First-principles data

We ran r2SCAN on the lutetium scandium indium fluoride LuScInF$_7$ (space group Immm) and found that its atomic volume is 15.4 A^3/atom. We ran HSE06 on the (010) surface plane of lanthanum nickel silicide La$_3$Ni$_4$Si$_2$ (space group C2/m) (6.0 Å thin film) and found that its calculated E$_g$ is 0.00 eV. We ran HSE06 on a (010)-oriented GaAl$_3$P$_2$Sb$_2$ surface (space group Cm) (8.2 Å thin film) and found that its calculated E$_g$ is 1.63 eV. We ran r2SCAN on the (110) surface plane of Zr-Ag-In compound ZrAg$_2$In (space group Fm-3m) (9.5 Å thin film) and found that its surface formation energy is 1.25 J m⁻². We ran r²SCAN+SOC on the Ti-Ir-Zn compound TiIrZn$_2$ (space group F-43m) and found that its atomic volume is 14.3 A^3/atom. We ran mBEEF on a substitutional Pd impurity at the Ge site (Pd$_{Ge}$) (4-fold site) in aluminum germanide Al$_6$Ge$_5$ (space group R-3c) (1/20 substitution) (remark: doubtful: it includes the strain energy of another functional's geometry) and found that its ΔE$_{sub}$ is 0.08 eV. When a substitutional P impurity at the S site (P$_{S}$) (4-fold site) in magnesium vanadium sulfide MgV$_4$S$_8$ (space group F-43m) (1/32 substitution) is calculated with r²SCAN+rVV10, the calculated widest gap in the density of states around E$_F$ is 0.381 eV and the calculated HOMO-LUMO gap is 0.381 eV. When a substitutional Ta impurity at the Np site (Ta$_{Np}$) in rock salt neptunium monotelluride (1/16 substitution) is calculated with BEEF-vdW, the electronic density of states near the Fermi level (within about 0.4 eV) is 2.202 states/eV per atom, the near-E$_F$ spin polarization is 81.48 %, the net magnetic moment of the simulation cell (spin only) is 66.77 μB and the largest local magnetic moment (spin contribution) is 4.246 μB. We ran PBEsol on the niobium oxide Nb$_4$O$_5$ (space group P4$_2$/nmc) and found that its electronic density of states near the Fermi level (within about 0.4 eV) is 0.311 states/eV per atom. We ran PBEsol on neutral antisite Pt on the Al sublattice (Pt$_{Al}$) in Mg-Pt-Al compound MgPt$_2$Al (space group P4/mmm) (32-atom supercell, referenced to the pure elements) and found that its defect formation energy is 1.92 eV. We ran PBEsol on a substitutional Hf impurity at the Zr site (Hf$_{Zr}$) in Sc-Zr-Rh compound ScZrRh$_2$ (space group Fm-3m) (1/8 substitution) and found that its ΔE$_{sub}$ is -0.17 eV. When a substitutional As impurity at the Ge site (As$_{Ge}$) (next to 2 Ge and 2 Sn) in SnGe$_4$C (space group I-4m2) (1/20 substitution) is calculated with HSE06, the electronic density of states near the Fermi level (within about 0.4 eV) is 0.125 states/eV per atom.